Relaxed structures from a DFT study of these cases:
- a Si vacancy with added 3 H near the interface of Si4O5N2 on Si(001)
- a Si vacancy near the interface of Si4O5N2 on Si(001)

They can include metastable forms and reference structures, such as a clean host or a free molecule. Learned potentials proposed many of the starting structures, and made any amorphous part.

A periodic cell (H9N22O54Si153, charge +3), relaxed in r2SCAN:
238
Lattice="11.5491 0 0 0 11.5491 0 -0.5436 -0.5228 28.8671" pbc="T T T"
O 10.92 7.302 0.171
O 0.408 11.348 0.31
O 3.319 11.327 0.338
Si 10.313 11.422 0.493
Si 2.206 3.55 0.645
Si 9.304 3.851 0.585
O 5.17 6.022 0.598
Si 4.962 11.257 0.628
Si 4.591 7.533 0.655
Si 5.214 3.282 0.825
Si 9.474 7.448 1.006
Si 2.288 7.586 1.013
Si 1.858 11.349 1.123
Si 9.568 1.79 1.817
O 5.572 8.075 1.841
Si 5.485 5.235 2.042
Si 1.797 5.522 2.022
Si 9.555 9.583 1.96
Si 5.503 1.46 2.146
Si 1.843 1.828 2.242
Si 9.379 5.522 2.243
Si 5.547 9.662 2.297
Si 1.828 9.415 2.387
Si 7.598 1.718 3.271
Si 11.359 1.857 3.415
Si 7.395 5.604 3.428
Si 11.41 5.555 3.425
Si 7.628 9.655 3.397
Si 3.654 5.55 3.5
Si 11.342 9.459 3.511
Si 3.708 1.72 3.631
Si 3.697 9.563 3.745
Si 7.506 3.648 4.74
Si 7.506 7.612 4.706
Si 7.595 -0.067 4.83
Si 11.365 7.497 4.808
Si 11.369 11.446 4.792
Si 3.706 3.683 4.92
Si 11.384 3.705 4.864
Si 3.707 7.502 4.871
Si 3.655 11.443 5.062
Si 9.415 7.529 6.129
Si 9.483 -0.108 6.206
Si 1.753 3.681 6.236
Si 5.653 3.669 6.215
Si 9.422 3.699 6.166
Si 1.744 7.532 6.18
Si 5.648 7.551 6.179
Si 5.673 11.424 6.231
Si 1.675 11.434 6.257
Si 5.652 5.623 7.549
Si 9.428 5.631 7.537
Si 1.722 9.468 7.532
Si 5.624 9.469 7.549
Si 9.456 9.467 7.509
Si 1.733 1.783 7.614
Si 5.635 1.77 7.6
Si 9.462 1.798 7.579
Si 1.754 5.628 7.572
Si 3.689 1.754 8.921
Si 3.706 5.633 8.912
Si 7.542 5.63 8.946
Si 11.364 5.636 8.918
Si 3.659 9.487 8.869
Si 7.546 9.466 8.905
Si 11.368 9.477 8.898
Si 7.545 1.768 8.955
Si 11.373 1.78 8.96
Si -0.163 -0.167 10.298
Si 3.67 -0.173 10.271
Si 7.53 -0.177 10.29
Si -0.163 3.707 10.286
Si 3.696 3.681 10.257
Si 7.526 3.702 10.292
Si -0.158 7.582 10.271
Si 3.668 7.589 10.255
Si 7.531 7.565 10.293
Si 5.582 -0.179 11.638
Si 9.456 -0.173 11.649
Si 1.782 3.664 11.625
Si 5.596 3.707 11.646
Si 9.462 3.661 11.624
Si 5.577 7.644 11.633
Si 9.48 7.597 11.632
Si 1.774 -0.184 11.67
Si 1.759 7.557 11.663
Si 9.504 5.625 12.877
Si 5.499 5.699 12.912
Si 5.599 1.74 12.974
Si 9.433 1.743 13.007
Si 1.754 1.75 13.025
Si 1.777 5.58 12.968
Si 1.825 9.464 13.079
Si 5.619 9.523 13.107
Si 9.448 9.492 13.056
Si 7.517 5.797 14.056
Si -0.154 5.448 14.301
Si -0.197 1.662 14.373
Si 7.497 1.741 14.362
Si 3.705 1.785 14.362
Si 3.639 5.708 14.42
Si -0.142 9.384 14.383
Si 3.726 9.431 14.545
Si 7.566 9.641 14.508
Si 7.319 3.871 15.281
Si -0.039 7.37 15.552
Si 7.508 7.578 15.598
Si 3.692 3.727 15.726
Si -0.197 -0.258 15.792
Si 3.753 -0.089 15.792
Si 11.212 3.537 15.78
Si 7.646 0.014 16.035
Si 3.624 7.515 15.978
Si 9.044 3.854 16.746
Si 9.507 7.047 16.676
Si 5.642 4.442 16.837
Si 5.744 6.802 16.943
Si 1.748 0.069 17.017
H 1.716 1.708 17.007
Si 1.725 3.392 16.962
Si 5.609 0.029 17.264
N 9.29 5.443 17.405
Si 9.687 -0.03 17.473
H 1.501 7.801 17.472
O 8.33 2.768 17.803
O 1.059 8.305 18.202
O 5.417 10.151 18.161
H 10.93 7.863 18.302
N 5.66 1.377 18.427
O 6.084 3.979 18.386
N 9.921 7.655 18.441
H 3.592 8.172 18.423
O 10.274 1.12 18.526
O 1.968 3.647 18.549
O 6.25 6.985 18.515
O 9.495 10.228 18.465
Si 6.928 2.61 18.628
Si 9.72 5.945 18.946
O 3.386 8.68 19.273
Si 1.861 -0.004 19.408
O 11.164 5.431 19.436
Si 9.37 8.989 19.482
Si 4.499 10.038 19.484
N 3.584 -0.077 19.591
Si 1.66 8.473 19.693
Si 4.575 1.361 19.808
Si 7.118 7.021 19.889
Si 10.867 1.345 20.039
N 1.058 1.497 19.973
N 7.798 8.634 20
O 7.439 2.29 20.116
Si 1.949 3.036 20.074
N 8.506 5.93 20.102
N 1.265 10.062 20.203
N 3.507 2.528 20.596
O 1.36 7.123 20.568
O 7.527 -0.341 20.782
Si 0.45 5.695 20.814
O 10.423 9.055 20.758
O 5.375 9.62 20.754
O 10.587 0.014 20.903
O 10.173 2.533 20.887
H 6.134 6.79 20.942
O 1.366 4.322 20.959
Si 6.992 9.709 21.068
Si 7.077 1.163 21.246
N 5.392 1.149 21.346
Si -0.103 10.255 21.272
Si 9.028 5.656 21.742
N 10.771 5.895 22.015
H 2.935 0.505 22.084
Si 3.911 1.599 22.108
O 8.637 4.158 22.199
Si 9.28 2.679 22.273
O 8.048 1.621 22.446
O 8.092 6.723 22.507
O 7.283 9.256 22.589
O 0.489 10.438 22.75
Si 7.218 7.803 23.334
O 5.634 7.418 23.365
O 10.211 2.455 23.557
O 3.978 2.043 23.661
Si 10.98 6.178 23.732
H 1.142 4.614 23.822
O 10.84 7.762 24.07
Si 1.014 10.933 24.247
H 7.082 4.365 24.344
N 0.871 5.459 24.311
O 3.234 8.106 24.338
O 2.533 -0.05 24.376
O 9.633 5.554 24.407
O 0.087 0.611 24.71
Si 4.707 7.511 24.699
Si 3.603 1.044 24.946
N 7.848 7.75 24.914
Si 10.482 1.703 24.971
N 7.113 4.959 25.161
N 0.89 9.506 25.159
Si 8.392 6.082 25.322
O 4.933 0.271 25.433
O 4.602 6.026 25.376
Si 10.917 8.771 25.356
O 9.801 9.934 25.412
O 9.195 0.936 25.58
Si 2.212 8.517 25.556
N 5.392 8.618 25.823
O 10.947 2.844 25.994
Si 1.362 5.558 25.977
Si 7.072 8.833 26.04
N 7.285 10.554 26.023
O 3.038 1.96 26.145
Si 5.739 5.146 26.168
O 1.811 7.089 26.206
Si 8.909 11.028 26.235
O 2.489 4.477 26.399
Si 5.952 -0.079 26.667
O 10.879 7.928 26.725
O 2.979 9.39 26.664
N 5.111 3.673 26.796
N 8.887 6.15 26.939
Si 3.416 3.297 27.022
N 0.024 5.274 27.026
Si 4.473 9.102 27.181
O 6.511 1.3 27.308
Si -0.388 3.642 27.376
O 6.305 6.039 27.411
Si 10.47 6.523 27.436
O 7.479 8.379 27.55
O 9.252 11.03 27.824
Si 6.101 2.757 27.927
Si 7.639 6.791 27.947
N 5.12 10.539 27.892
O 0.745 2.828 28.182
O 4.391 7.886 28.224
O 9.93 3.636 28.388
O 7.459 3.451 28.465
H 1.219 7.318 28.53
N 3.207 2.988 28.738

A periodic cell (H9N22O54Si153, charge +3), relaxed in r2SCAN:
238
Lattice="11.5491 0 0 0 11.5491 0 -0.5436 -0.5228 28.8671" pbc="T T T"
O 10.912 7.305 0.174
O 3.317 11.327 0.336
O 0.41 11.352 0.307
Si 10.315 11.422 0.495
Si 9.295 3.848 0.578
O 5.158 6.022 0.595
Si 4.959 11.258 0.63
Si 2.196 3.552 0.665
Si 4.585 7.535 0.655
Si 5.199 3.278 0.833
Si 9.469 7.454 1.017
Si 2.286 7.588 1.02
Si 1.857 11.352 1.125
Si 9.572 1.791 1.814
O 5.579 8.077 1.829
Si 5.483 5.236 2.038
Si 1.802 5.526 2.031
Si 9.563 9.588 1.966
Si 5.504 1.458 2.15
Si 1.847 1.825 2.25
Si 9.388 5.52 2.237
Si 5.554 9.663 2.29
Si 1.833 9.421 2.389
Si 7.603 1.72 3.268
Si 11.362 1.859 3.417
Si 7.4 5.604 3.419
Si 11.415 5.559 3.428
Si 7.633 9.657 3.395
Si 3.662 5.556 3.504
Si 11.351 9.46 3.515
Si 3.714 1.722 3.636
Si 3.708 9.565 3.743
Si 7.516 3.652 4.735
Si 7.517 7.612 4.7
Si 7.605 -0.064 4.825
Si 11.375 7.5 4.809
Si 11.381 11.449 4.79
Si 3.718 3.687 4.92
Si 11.396 3.707 4.861
Si 3.718 7.509 4.872
Si 3.669 11.446 5.063
Si 9.427 7.532 6.126
Si 9.497 -0.106 6.198
Si 1.766 3.686 6.234
Si 5.668 3.676 6.214
Si 9.435 3.705 6.16
Si 1.756 7.535 6.18
Si 5.663 7.556 6.178
Si 5.689 11.43 6.232
Si 1.689 -0.112 6.255
Si 5.672 5.63 7.548
Si 9.444 5.636 7.532
Si 1.738 9.472 7.53
Si 5.644 9.475 7.549
Si 9.472 9.472 7.503
Si 1.75 1.787 7.61
Si 5.656 1.779 7.601
Si 9.481 1.802 7.565
Si 1.77 5.633 7.571
Si -0.16 1.785 8.95
Si 3.708 1.762 8.916
Si 7.578 1.776 8.949
Si 3.725 5.639 8.908
Si 7.564 5.637 8.943
Si 11.38 5.641 8.914
Si -0.164 9.485 8.893
Si 3.678 9.494 8.866
Si 7.571 9.475 8.902
Si -0.146 -0.158 10.292
Si 3.694 -0.164 10.267
Si 7.555 -0.166 10.284
Si -0.143 3.708 10.278
Si 3.719 3.687 10.252
Si 7.561 3.71 10.289
Si -0.138 7.591 10.263
Si 3.696 7.596 10.25
Si 7.56 7.573 10.29
Si 5.613 -0.163 11.627
Si 9.479 -0.155 11.65
Si 1.8 3.667 11.614
Si 5.63 3.698 11.627
Si 9.496 3.67 11.632
Si 1.781 7.567 11.648
Si 9.512 7.609 11.633
Si 5.61 7.65 11.623
Si 1.794 -0.166 11.659
Si 1.805 5.59 12.948
Si 9.54 5.643 12.889
Si 5.56 5.687 12.878
Si 5.625 1.748 12.976
Si 1.777 1.762 13.026
Si 9.45 1.755 13.018
Si 1.853 9.477 13.057
Si 5.664 9.54 13.086
Si 9.458 9.505 13.054
Si 7.555 5.787 14.059
Si -0.096 5.447 14.321
Si 3.696 5.672 14.342
Si -0.175 1.687 14.374
Si 7.514 1.737 14.377
Si 3.728 1.798 14.364
Si -0.106 9.459 14.369
Si 3.766 9.489 14.491
Si 7.59 9.638 14.52
Si 7.353 3.868 15.292
Si -0.235 7.427 15.456
Si 7.531 7.562 15.596
Si 3.722 3.742 15.726
Si -0.19 -0.216 15.811
Si 3.78 -0.072 15.795
Si 11.233 3.545 15.807
Si 3.807 7.524 15.825
Si 7.647 0.005 16.052
H 2.557 7.47 16.64
Si 9.061 3.862 16.778
Si 5.674 4.448 16.841
Si 9.476 7.089 16.793
Si 1.773 0.093 17.008
H 1.767 1.732 17.002
Si 1.753 3.409 16.975
Si 5.792 6.804 16.962
Si 5.612 -0.004 17.301
N 9.322 5.436 17.435
Si 9.679 -0.029 17.491
O 8.335 2.765 17.817
O 5.379 10.129 18.167
N 5.674 1.36 18.444
O 6.087 3.966 18.388
N 9.853 7.646 18.444
H 0.022 7.862 18.358
O 1.016 7.938 18.358
O 10.268 1.124 18.541
O 6.284 6.978 18.522
O 9.483 10.237 18.475
Si 6.933 2.599 18.643
O 1.97 3.661 18.57
Si 9.714 6.004 18.974
Si 1.865 0.014 19.398
O 3.332 8.72 19.382
O 11.18 5.487 19.478
Si 9.378 8.953 19.451
Si 4.426 9.954 19.484
N 3.578 -0.082 19.592
Si 1.743 8.558 19.627
Si 4.578 1.326 19.817
Si 7.132 7.037 19.905
N 1.043 1.5 19.973
N 7.803 8.639 20.023
Si 10.851 1.352 20.055
O 7.438 2.29 20.136
Si 1.958 3.002 20.075
N 8.497 5.91 20.134
N 1.189 10.106 20.129
N 3.511 2.515 20.599
O 7.529 -0.343 20.79
O 1.447 7.13 20.81
O 10.409 9.049 20.761
O 5.371 9.632 20.751
O 10.555 0.041 20.944
O 10.168 2.557 20.901
Si 0.367 5.557 20.897
H 6.136 6.796 20.947
O 1.348 4.262 21.006
Si 6.976 9.71 21.067
Si -0.137 10.263 21.24
Si 7.073 1.15 21.257
N 5.39 1.142 21.364
H 1.949 7.225 21.641
Si 8.968 5.627 21.766
H 2.928 0.498 22.09
Si 3.908 1.588 22.113
N 10.724 5.831 22.07
O 8.587 4.135 22.238
Si 9.261 2.667 22.286
O 8.047 1.597 22.461
O 8.073 6.707 22.548
O 7.258 9.254 22.599
O 0.516 10.402 22.708
Si 7.195 7.808 23.343
O 5.613 7.405 23.375
O 10.203 2.469 23.567
O 3.958 2.042 23.666
Si 10.938 6.146 23.779
H 1.009 4.519 23.911
O 10.822 7.737 24.073
Si 1.006 10.915 24.211
N 0.857 5.439 24.314
O 3.211 8.092 24.323
O 2.521 -0.062 24.377
H 7.06 4.354 24.374
O 9.604 5.527 24.46
O 0.065 0.587 24.657
Si 4.691 7.51 24.709
Si 3.586 1.04 24.947
N 7.823 7.75 24.928
Si 10.485 1.691 24.965
N 0.871 9.493 25.135
N 7.081 4.96 25.181
Si 8.355 6.084 25.348
O 4.92 0.273 25.434
O 4.573 6.032 25.398
Si 10.898 8.763 25.352
O 9.785 9.926 25.409
Si 2.192 8.514 25.549
O 9.202 0.935 25.593
N 5.369 8.627 25.822
O 10.995 2.82 25.984
Si 1.346 5.551 25.99
Si 7.051 8.839 26.049
N 7.274 10.558 26.027
O 3.019 1.954 26.149
Si 5.71 5.149 26.189
O 1.793 7.084 26.195
Si 8.901 11.025 26.239
O 2.468 4.469 26.412
Si 5.941 -0.073 26.668
O 10.867 7.919 26.72
O 2.958 9.39 26.653
N 5.088 3.672 26.808
Si 3.398 3.287 27.033
N 0.001 5.266 27.027
N 8.86 6.16 26.96
Si 4.451 9.111 27.181
O 6.502 1.306 27.308
Si -0.397 3.627 27.372
O 6.283 6.047 27.426
Si 10.45 6.519 27.441
O 7.447 8.388 27.563
O 9.248 11.016 27.825
Si 6.081 2.756 27.937
N 5.104 10.544 27.888
Si 7.615 6.803 27.968
O 0.721 2.832 28.212
O 4.365 7.893 28.22
O 9.885 3.606 28.335
O 7.427 3.46 28.492
H 1.217 7.313 28.535
N 3.19 2.98 28.746

A periodic cell (H9N22O54Si153, charge +3), relaxed in r2SCAN:
238
Lattice="11.5491 0 0 0 11.5491 0 -0.5436 -0.5228 28.8671" pbc="T T T"
O 10.931 7.296 0.134
O 3.336 11.327 0.343
O 0.439 11.359 0.32
Si 9.319 3.827 0.546
Si 10.344 11.411 0.515
O 5.175 6.03 0.61
Si 4.976 11.256 0.647
Si 2.203 3.571 0.707
Si 4.603 7.544 0.673
Si 5.189 3.282 0.851
Si 9.503 7.452 1.005
Si 2.308 7.6 1.044
Si 1.883 11.361 1.147
Si 9.601 1.79 1.819
O 5.602 8.083 1.844
Si 5.507 5.239 2.049
Si 9.602 9.581 1.979
Si 1.839 5.542 2.063
Si 5.52 1.461 2.161
Si 9.44 5.509 2.212
Si 1.882 1.83 2.276
Si 5.584 9.67 2.301
Si 1.869 9.437 2.412
Si 7.627 1.73 3.279
Si 11.39 1.867 3.432
Si 7.447 5.603 3.411
Si 11.446 5.57 3.445
Si 7.666 9.662 3.409
Si 3.704 5.574 3.537
Si 11.387 9.466 3.537
Si 3.747 1.732 3.671
Si 3.748 9.584 3.77
Si 7.557 7.612 4.708
Si 7.638 -0.053 4.843
Si 7.553 3.662 4.751
Si 11.41 7.508 4.827
Si 11.415 11.46 4.807
Si 3.76 3.7 4.949
Si 11.43 3.716 4.876
Si 3.76 7.528 4.9
Si 3.71 -0.089 5.101
Si 9.465 7.547 6.145
Si 9.535 -0.088 6.218
Si 9.472 3.722 6.181
Si 1.792 7.55 6.201
Si 5.71 7.572 6.205
Si 1.722 -0.095 6.283
Si 5.733 -0.095 6.278
Si 1.799 3.703 6.257
Si 5.711 3.693 6.251
Si 9.515 9.488 7.521
Si 1.786 1.807 7.64
Si 9.527 1.819 7.59
Si 1.807 5.651 7.597
Si 5.721 5.651 7.585
Si 9.487 5.654 7.555
Si 1.77 9.487 7.554
Si 5.698 9.49 7.587
Si 5.714 1.805 7.661
Si -0.131 5.668 8.946
Si 3.76 5.664 8.935
Si -0.127 9.501 8.923
Si 3.713 9.511 8.886
Si 7.633 9.497 8.939
Si -0.121 1.813 8.99
Si 3.738 1.793 8.957
Si 7.652 1.808 9.008
Si 7.618 5.666 8.979
Si 7.635 -0.15 10.336
Si -0.109 -0.141 10.323
Si 3.722 -0.148 10.291
Si -0.105 3.743 10.32
Si 3.75 3.726 10.299
Si 7.66 3.755 10.345
Si -0.102 7.614 10.309
Si 3.728 7.62 10.283
Si 7.638 7.599 10.335
Si 5.656 -0.155 11.622
Si 5.696 3.718 11.625
Si 5.664 7.679 11.619
Si 1.821 -0.153 11.695
Si 9.556 -0.151 11.732
Si 1.819 3.735 11.674
Si 9.581 3.771 11.739
Si 1.815 7.599 11.692
Si 9.574 7.635 11.718
Si 5.674 5.71 12.852
Si 1.797 1.797 13.033
Si 5.674 1.758 12.956
Si 9.492 1.803 13.046
Si 1.829 5.654 13.047
Si 9.708 5.733 13.079
Si 1.862 9.498 13.119
Si 5.714 9.559 13.087
Si 9.56 9.508 13.177
Si 7.631 5.818 14.09
Si 3.768 1.81 14.321
Si 3.813 5.71 14.283
Si 7.539 1.731 14.381
Si -0.142 1.774 14.402
Si 3.812 9.499 14.478
Si 7.613 9.656 14.537
Si 0.069 5.707 14.639
Si -0.024 9.458 14.554
Si 7.348 3.862 15.264
Si 3.778 3.775 15.648
Si 7.582 7.596 15.622
Si -0.217 -0.126 15.834
Si 3.806 -0.05 15.752
Si 3.926 7.521 15.786
Si 11.215 3.634 15.85
Si 7.634 0.009 16.07
Si 0.062 7.688 16.155
H 2.712 7.324 16.616
Si 1.778 3.388 16.802
Si 8.999 3.873 16.797
Si 5.694 4.468 16.828
Si 1.789 0.119 16.91
Si 9.476 7.152 16.869
H 1.855 1.791 17.017
Si 5.848 6.816 16.961
Si 5.585 0.001 17.296
N 9.199 5.459 17.405
Si 9.629 -0.062 17.524
O 0.905 8.075 17.678
O 8.273 2.796 17.858
O 5.306 10.125 18.128
O 5.999 3.948 18.395
N 5.615 1.339 18.474
O 2.253 3.681 18.546
O 9.422 10.192 18.492
O 10.16 1.101 18.587
H 3.141 4.087 18.557
O 6.193 6.967 18.558
N 9.693 7.59 18.556
Si 6.868 2.594 18.672
Si 9.546 5.949 18.976
Si 1.524 8.567 19.08
O 3.156 8.726 19.108
Si 1.795 0.001 19.251
O 10.992 5.292 19.4
Si 4.302 9.9 19.396
Si 9.294 8.925 19.506
N 3.486 -0.119 19.594
Si 4.526 1.253 19.846
N 1 10.06 19.806
N 0.986 1.527 19.859
Si 7.042 7.011 19.943
Si 10.79 1.344 20.067
Si 1.927 2.942 20.138
N 7.711 8.611 20.068
O 7.361 2.278 20.168
N 8.353 5.822 20.153
O 1.262 7.089 20.295
N 3.477 2.489 20.634
O 5.231 9.549 20.674
Si 0.238 5.527 20.761
O 10.326 9.05 20.809
O 7.418 11.166 20.776
O 10.126 2.541 20.931
O 1.29 4.27 20.894
O 10.601 0.04 20.985
H 6.034 6.778 20.975
H 1.928 7.238 20.991
Si 6.834 9.676 21.06
Si -0.124 10.211 21.153
Si 7.018 1.114 21.273
N 5.331 1.083 21.392
Si 8.894 5.602 21.771
N 10.679 5.824 22.004
H 2.855 0.503 22.106
Si 3.871 1.555 22.156
Si 9.212 2.647 22.317
O 8.534 4.113 22.271
O 8.014 1.552 22.464
O 8.038 6.728 22.528
O 0.694 10.328 22.55
O 7.101 9.253 22.603
Si 7.14 7.801 23.346
O 5.58 7.335 23.393
O 10.155 2.477 23.596
O 3.938 2.028 23.693
Si 10.921 6.147 23.728
H 0.947 4.488 23.889
O 10.801 7.738 24.007
Si 1.04 10.859 24.108
N 0.825 5.419 24.276
O 3.21 8.079 24.326
O 2.53 -0.085 24.379
H 7.029 4.355 24.372
O 9.576 5.54 24.408
O 0.035 0.517 24.456
Si 4.675 7.488 24.732
Si 10.526 1.638 24.941
N 7.804 7.754 24.915
Si 3.582 1.014 24.979
N 0.868 9.466 25.068
N 7.061 4.963 25.177
Si 8.339 6.085 25.329
Si 10.893 8.742 25.307
O 4.931 0.265 25.439
O 4.551 6.023 25.441
O 9.781 9.901 25.403
Si 2.18 8.489 25.537
O 9.261 0.905 25.622
N 5.359 8.626 25.824
O -0.407 2.716 25.961
Si 1.328 5.518 25.957
N 7.283 10.557 26.037
Si 7.042 8.838 26.051
O 3.017 1.922 26.182
Si 5.704 5.14 26.21
O 1.778 7.05 26.165
Si 8.918 10.998 26.259
O 2.448 4.43 26.378
Si 5.949 -0.076 26.683
O 10.88 7.874 26.658
O 2.932 9.361 26.656
N 5.082 3.661 26.817
N 8.857 6.153 26.936
Si 3.389 3.277 27.045
N -0.018 5.219 26.988
Si 4.435 9.11 27.185
O 6.507 1.306 27.321
Si -0.386 3.571 27.343
O 6.29 6.036 27.439
Si 10.453 6.49 27.406
O 7.451 8.378 27.557
O 9.27 10.973 27.841
N 5.098 10.542 27.888
Si 6.069 2.749 27.961
Si 7.626 6.795 27.967
O 9.816 3.504 28.19
O 4.373 7.895 28.229
O 0.691 2.842 28.283
O 7.395 3.467 28.545
H 1.235 7.309 28.555
N 3.181 2.995 28.757

A periodic cell (H9N22O54Si153, charge +3), relaxed in r2SCAN:
238
Lattice="11.5491 0 0 0 11.5491 0 -0.5436 -0.5228 28.8671" pbc="T T T"
O 10.892 7.301 0.132
O 3.298 11.317 0.347
O 0.404 11.351 0.319
Si 9.277 3.814 0.501
Si 10.307 11.408 0.497
O 5.108 6.019 0.596
Si 4.942 11.252 0.625
Si 2.147 3.56 0.703
Si 4.561 7.543 0.654
Si 5.125 3.262 0.833
Si 9.466 7.459 1.002
Si 2.268 7.593 1.034
Si 1.846 11.355 1.143
Si 9.57 1.789 1.804
O 5.586 8.079 1.807
Si 5.462 5.226 2.027
Si 9.569 9.582 1.979
Si 1.811 5.536 2.067
Si 5.492 1.452 2.151
Si 9.42 5.496 2.181
Si 1.845 1.823 2.282
Si 5.559 9.659 2.285
Si 1.833 9.424 2.411
Si 7.602 1.726 3.264
Si 11.354 1.863 3.424
Si 7.422 5.588 3.378
Si 11.413 5.564 3.434
Si 7.637 9.66 3.403
Si 3.676 5.566 3.531
Si 11.352 9.472 3.533
Si 3.72 1.721 3.66
Si 3.72 9.574 3.754
Si 7.535 3.659 4.736
Si 7.54 7.598 4.688
Si 7.618 -0.055 4.835
Si 11.393 7.505 4.821
Si 11.393 11.46 4.811
Si 3.742 3.691 4.94
Si 11.408 3.711 4.872
Si 3.747 7.519 4.892
Si 3.694 11.448 5.09
Si 9.444 7.55 6.134
Si 9.51 -0.085 6.218
Si 1.783 3.701 6.246
Si 5.696 3.69 6.233
Si 9.452 3.719 6.171
Si 1.777 7.555 6.191
Si 5.699 7.569 6.191
Si 1.705 -0.092 6.276
Si 5.716 -0.093 6.266
Si 9.486 5.651 7.541
Si 1.77 9.491 7.546
Si 9.508 9.489 7.518
Si 1.785 1.808 7.633
Si 5.706 1.807 7.646
Si 9.52 1.821 7.593
Si 5.714 5.645 7.568
Si 1.807 5.65 7.581
Si 5.695 9.492 7.571
Si 3.741 1.801 8.948
Si -0.129 5.673 8.93
Si 3.76 5.667 8.921
Si -0.131 9.51 8.916
Si 3.717 9.521 8.874
Si 7.617 9.508 8.936
Si -0.122 1.822 8.984
Si 7.633 1.819 9.003
Si 7.612 5.659 8.957
Si -0.092 -0.132 10.315
Si 3.741 -0.14 10.283
Si 7.64 -0.138 10.335
Si 3.762 3.732 10.289
Si -0.087 3.755 10.31
Si 7.667 3.759 10.344
Si -0.088 7.617 10.29
Si 3.735 7.626 10.26
Si 7.643 7.59 10.302
Si 5.662 -0.126 11.637
Si 5.698 3.734 11.631
Si 5.671 7.68 11.598
Si 1.844 -0.135 11.686
Si 9.565 -0.131 11.714
Si 1.839 3.742 11.667
Si 9.594 3.768 11.726
Si 1.832 7.613 11.678
Si 9.566 7.632 11.678
Si 5.678 5.732 12.856
Si 1.833 1.81 13.031
Si 5.682 1.79 12.984
Si 1.863 5.668 13.021
Si 9.723 5.737 13.042
Si 9.549 1.81 13.052
Si 1.891 9.513 13.099
Si 5.762 9.546 13.059
Si 9.568 9.504 13.118
Si 7.647 5.834 14.072
Si 3.807 5.764 14.336
Si -0.08 1.749 14.426
Si 7.587 1.771 14.364
Si 3.776 1.874 14.366
Si -0.042 9.479 14.477
Si 3.856 9.554 14.457
Si 7.651 9.663 14.525
Si 0.073 5.692 14.571
Si 7.419 3.898 15.283
Si 7.633 7.595 15.614
Si 3.851 -0.015 15.739
Si 3.795 3.847 15.71
Si -0.133 -0.164 15.828
Si -0.216 3.645 15.819
Si 3.989 7.597 15.758
Si 7.704 0.046 16.029
Si 0.113 7.67 16.016
Si 9.123 3.851 16.772
Si 5.752 4.484 16.841
Si 9.562 7.125 16.849
Si 1.85 3.382 16.923
Si 5.86 6.829 16.942
Si 1.881 11.162 16.913
Si 5.664 0.077 17.249
H 2.006 1.959 17.294
N 9.4 5.415 17.441
O 1.031 7.949 17.448
Si 9.693 -0.078 17.489
O 8.372 2.797 17.834
O 5.472 10.221 18.106
Si 1.752 9.226 18.225
N 5.683 1.422 18.418
O 6.142 4.011 18.402
O 9.431 10.168 18.434
O 6.273 6.992 18.518
N 9.76 7.578 18.538
O 10.188 1.076 18.572
Si 6.964 2.622 18.653
O 2.015 3.961 18.719
H 2.66 4.682 18.821
H 0.113 5.04 18.833
O 3.257 8.85 18.848
Si 9.564 5.978 19.004
Si 1.85 0.12 19.136
Si 4.371 9.971 19.295
N 3.557 -0.038 19.512
Si 9.364 8.928 19.485
O 11.091 5.293 19.58
N 1.047 10.171 19.596
Si 4.577 1.324 19.78
N 1.009 1.552 19.806
Si 7.079 7.019 19.921
Si 10.828 1.311 20.05
O 7.454 2.245 20.138
N 7.785 8.59 20.07
Si 1.919 2.921 20.2
N 8.381 5.802 20.16
N 3.505 2.52 20.602
O 5.258 9.544 20.594
O 10.436 9.037 20.734
O 7.441 11.133 20.747
O 10.128 2.495 20.921
O 1.388 6.571 20.925
H 6.054 6.778 20.934
O 10.686 0.005 20.965
Si 6.847 9.65 21.018
Si 0.023 10.185 21.003
Si 0.328 5.378 21.135
Si 7.056 1.085 21.231
O 1.133 3.958 21.178
N 5.375 1.129 21.334
H 1.985 6.849 21.628
Si 8.815 5.508 21.802
H 2.91 0.476 22.044
Si 3.904 1.549 22.1
N 10.545 5.674 22.105
O 8.422 4.014 22.25
Si 9.201 2.591 22.294
O 0.805 10.287 22.441
O 8.041 1.462 22.452
O 7.958 6.633 22.559
O 7.064 9.196 22.569
Si 7.083 7.758 23.331
O 5.522 7.3 23.389
O 10.135 2.487 23.592
O 3.936 2.006 23.651
Si 10.807 6.075 23.787
H 0.761 4.376 23.99
O 10.711 7.671 24.029
Si 1.029 10.821 24.006
O 2.501 -0.102 24.344
N 0.738 5.35 24.286
O 3.157 8.055 24.302
O -0.005 0.466 24.356
H 6.971 4.313 24.429
O 9.489 5.465 24.493
Si 4.62 7.476 24.722
Si 3.549 1.003 24.929
Si 10.526 1.6 24.898
N 7.736 7.732 24.913
N 0.814 9.437 24.995
N 6.981 4.95 25.212
Si 10.844 8.718 25.287
O 4.894 0.259 25.421
Si 8.254 6.071 25.363
O 9.728 9.87 25.395
O 4.482 6.029 25.468
Si 2.118 8.469 25.498
O 9.261 0.883 25.606
N 5.301 8.63 25.804
O -0.38 2.661 25.937
Si 1.263 5.495 25.954
Si 6.985 8.836 26.036
N 7.243 10.555 26.026
O 2.977 1.913 26.135
O 1.714 7.03 26.132
Si 5.63 5.144 26.234
Si 8.884 10.985 26.239
O 2.381 4.414 26.395
O 2.862 9.343 26.627
Si 5.907 -0.078 26.661
O 10.842 7.868 26.657
N 5.018 3.656 26.826
Si 3.331 3.251 27.025
N -0.089 5.196 26.985
N 8.789 6.165 26.964
Si 4.368 9.112 27.157
O 6.464 1.302 27.311
Si -0.446 3.536 27.308
Si 10.397 6.487 27.402
O 6.226 6.041 27.463
O 7.377 8.388 27.555
O 9.234 10.961 27.827
N 5.039 10.542 27.863
Si 6.011 2.739 27.953
Si 7.559 6.813 27.982
O 9.711 3.428 28.083
O 4.307 7.904 28.213
O 0.593 2.841 28.318
H 1.191 7.295 28.545
O 7.315 3.468 28.574
N 3.114 2.956 28.74
